Calculated properties

m-HfO<sub>2</sub>(-111), bare before treatment, with S on O sites at 0.8 nm⁻², recoil ejection of S from the surface, outermost S atom with 3 S-Hf bonds to the surface, 8.819 eV recoil along the outward surface normal, 1.31 nm² cell, 0 K, single trajectory by r2SCAN molecular dynamics → force on sulfur directed back towards the surface at 7.54 fs 3.37 eV/Å, force on sulfur directed back towards the surface at 15.91 fs 4.22 eV/Å, force on sulfur directed back towards the surface at 24.18 fs 3.79 eV/Å, force on sulfur directed back towards the surface at 36.7 fs 2.34 eV/Å, force on sulfur directed back towards the surface at 52.91 fs 0.89 eV/Å, force on sulfur directed back towards the surface at 70.91 fs 0.59 eV/Å